ordered Hf<sub>0.5</sub>Zr<sub>0.5</sub>O<sub>2</sub> [Pc, #7], Rh atom occupying a Hf lattice site (Rh<sub>Hf</sub>), net spin moment: 1 μB for charge -2, 0 μB for charge -3, metastable defect configuration for charge -2; HISS + one-dimensional multiphonon theory with HSE06 coupling (remark: depends on where the coupling is taken; such values missed their lab check badly, and real capture can be far faster); electron trapping cross-section at 300 K, direct multiphonon mechanism, trap charge -2 before capture: 1.6e-19 cm²
hexagonal GaN, P atom occupying a N lattice site next to F at an interstitial site (P<sub>N</sub>–F<sub>i</sub>), net spin moment: 0 μB for charge +3, 1 μB for charge +2, metastable defect configuration for charge +2; HSE06 + one-dimensional multiphonon theory (remark: it has rearranged away from the named sites; one charge is never the lowest (negative U); from an extrapolated curve; near or past the s-wave limit, so it only shows fast capture; such values missed their lab check badly, and real capture can be far faster); electron trapping cross-section at 300 K, direct multiphonon mechanism, trap charge +3 before capture: 7.4e-12 cm²; electron trapping cross-section at 150 K, direct multiphonon mechanism, trap charge +3 before capture: 1.8e-11 cm²; electron trapping cross-section at 450 K, direct multiphonon mechanism, trap charge +3 before capture: 4.3e-12 cm²; electron capture coefficient C<sub>n</sub> at 300 K by direct multiphonon capture, initial charge state +3: 0.00019 cm³/s; E<sub>σ</sub> for electron capture near 300 K, initial charge state q = +3: -0.03 eV
4H-SiC [P63mc], Si on C's site next to interstitial H, on the hexagonal site of C, net spin 0 μB at charge +1 and 1 μB at charge 0, in a metastable form at charge +1; r²SCAN + one-dimensional multiphonon theory with HSE06 coupling (remark: one charge is never the lowest (negative U); one vibration describes it poorly; such values missed their lab check badly, and real capture can be far faster); hole capture cross section by direct multiphonon emission at 300 K for the defect in charge state 0: 5.3e-17 cm²
bixbyite In2O3 [Ia-3], Cd on In's site, on the In site with 6 O neighbours at a mean 2.19 Å, net spin 2 μB at charge +1 and 1 μB at charge 0; HISS + one-dimensional multiphonon theory with HSE06 coupling (remark: the same atoms are lower as another defect; the carrier changes its orbital on the way; from an extrapolated curve; other routes probably dominate; such values missed their lab check badly, and real capture can be far faster); electron trapping cross-section at 300 K, direct multiphonon mechanism, trap charge +1 before capture: 1.6e-20 cm²
θ-Al2O3 [C2/m], F on O's site, on the O site with 3 Al neighbours at a mean 1.79 Å, net spin 1 μB at charge 0 and 0 μB at charge -1, in a metastable form at charge -1; DD-r²SCAN + one-dimensional multiphonon theory with HSE06 coupling (remark: one charge is never the lowest (negative U); near or past the s-wave limit, so it only shows fast capture; such values missed their lab check badly, and real capture can be far faster); electron trapping cross-section at 300 K, direct multiphonon mechanism, trap charge 0 before capture: 1.4e-13 cm²
diamond cubic Si [Fd-3m], Al on Si's site next to Pt on Si's site, net spin 0 μB at charge +1 and 1 μB at charge 0; HISS + one-dimensional multiphonon theory with HSE06 coupling (remark: from an extrapolated curve; such values missed their lab check badly, and real capture can be far faster); hole capture cross section by direct multiphonon emission at 300 K for the defect in charge state 0: 5.1e-16 cm²
rutile TiO2 [P42/mnm], Ir on Ti's site, net spin 3 μB at charge +2 and 2 μB at charge +1; HISS + one-dimensional multiphonon theory with HSE06 coupling (remark: depends on the cell's size; other routes probably dominate; such values missed their lab check badly, and real capture can be far faster); electron trapping cross-section at 300 K, direct multiphonon mechanism, trap charge +2 before capture: 1.3e-23 cm²
tetragonal SrTiO<sub>3</sub>, Co atom occupying a Ti lattice site (Co<sub>Ti</sub>), net spin moment: 3 μB for charge 0, 4 μB for charge -1, metastable defect configuration for charge 0; r²SCAN + one-dimensional multiphonon theory with HSE06 coupling (remark: a lower electronic state was found; the spin is unsure; depends on the cell's size; may include a distortion of the host itself; such values missed their lab check badly, and real capture can be far faster); electron trapping cross-section at 300 K, direct multiphonon mechanism, trap charge 0 before capture: 9.5e-18 cm²
beta-Si3N4 [P63/m], B on Si's site next to a vacancy of N, on the N site with 3 Si neighbours at a mean 1.73 Å, net spin 1 μB at charge +1 and 0 μB at charge 0; HISS + one-dimensional multiphonon theory with HSE06 coupling (remark: one charge is never the lowest (negative U); such values missed their lab check badly, and real capture can be far faster); hole capture cross section by direct multiphonon emission at 300 K for the defect in charge state 0: 4.6e-16 cm²
baddeleyite (ZrO<sub>2</sub>), Tc atom occupying a Zr lattice site (Tc<sub>Zr</sub>), net spin moment: 2 μB for charge -3, 1 μB for charge -4, metastable defect configuration for charge -3; DD-r²SCAN + one-dimensional multiphonon theory with HSE06 coupling (remark: one charge is never the lowest (negative U); the carrier changes its orbital on the way; one vibration describes it poorly; from an extrapolated curve; the repulsion is overstated; such values missed their lab check badly, and real capture can be far faster); electron trapping cross-section at 300 K, direct multiphonon mechanism, trap charge -3 before capture: 2.1e-22 cm²
α-quartz SiO2 [P3221], Ge on Si's site next to interstitial H, net spin 0 μB at charge +1 and 1 μB at charge 0; HISS + one-dimensional multiphonon theory with HSE06 coupling (remark: it has rearranged away from the named sites; one charge is never the lowest (negative U); one vibration describes it poorly; other routes probably dominate; near or past the s-wave limit, so it only shows fast capture; such values missed their lab check badly, and real capture can be far faster); electron trapping cross-section at 300 K, direct multiphonon mechanism, trap charge +1 before capture: 2.6e-12 cm²
zinc-blende GaAs, B atom occupying a Ga lattice site next to an As vacancy (B<sub>Ga</sub>–V<sub>As</sub>), net spin moment: 1 μB for charge 0, 0 μB for charge -1, metastable defect configuration for charge 0; DD-r²SCAN + one-dimensional multiphonon theory with HSE06 coupling (remark: the same atoms are lower as another defect; a lower electronic state was found; the pair isn't bound at some charges; one vibration describes it poorly; the carrier moves to other atoms on the way, and a lower barrier may exist; other routes probably dominate; such values missed their lab check badly, and real capture can be far faster); hole capture cross section by direct multiphonon emission at 300 K for the defect in charge state -1: 9.7e-23 cm²